Computed values

1. Al2TeO6 in Cmmm, orthorhombic: HSE06@PBE calculated smallest direct gap 2.169 eV
2. V2N in I41/amd: PBEsol density of states within about 0.2 eV of the Fermi level 0.877 states/eV per atom
3. NaAgCl2 in P3m1, trigonal: PBE energy of formation -1.14 eV per atom
4. arsenopyrite (iron sulfarsenide), +4.5% shear strain between [100] and [010]: WC calculated smallest direct gap 0.876 eV [expt.: unstrained FeAsS (P21/c): band gap = 0.78 eV]